Formula, Case, Method, Remark, Result
amorphous Ga-Zn oxide (Ga:Zn = 1:2), "O atom (bonded to 2 Ga and 2 Zn; to 1 Ga and 2 Zn without the defect; 2.61 Å from the defect) at interstitial H (charge -1; as H on metal; nearest metals Zn at 1.7 Å, Ga at 1.7 Å, Zn at 2.7 Å, Zn at 3.0 Å and Zn at 3.1 Å)", r2SCAN, such values missed their lab check; a learned potential made the glass; usually not the lowest form at this charge, ¹⁷O NMR quadrupolar coupling parameter C_Q 0.84 MHz; EFG asymmetry parameter η 0.84
amorphous oxide with a metal composition of In:Ga:Zn = 2:3:1, "O atom (bonded to 2 In and 1 Ga; 3.78 Å from the defect) at interstitial H (charge +1; as a hydroxyl; nearest metals Ga at 2.4 Å, Ga at 2.5 Å, In at 2.7 Å, Ga at 2.9 Å and Ga at 3.0 Å)", LAK on r2SCAN geometries, such values missed their lab check; a learned potential made the glass, ¹⁷O NMR quadrupolar coupling parameter C_Q 5.78 MHz